First-principles data

We ran r2SCAN+rVV10 shifted to the HSE06 gap on Ba2(H2PO3)2(C2O4) (C2/c) and found that its long-wavelength limit of the optical refractive index n_∞ is 1.65, its optical permittivity ε_opt is 2.72, its 589 nm refractive index is 1.66, its long-wavelength refractive-index anisotropy is 0.099, its refractive-index anisotropy at 589 nm is 0.106 and its Abbe value is 63. When Na3YSc2Te6 (C2/m) is calculated with r2SCAN+rVV10 shifted to the HSE06 gap, the long-wavelength limit of the optical refractive index n_∞ is 2.69, the optical permittivity ε_opt is 7.23, the 589 nm refractive index is 3.15, the long-wavelength refractive-index anisotropy is 0.228, the refractive-index anisotropy at 589 nm is 0.511 and the direct absorption edge (α = 1 μm⁻¹) is 2.32 eV.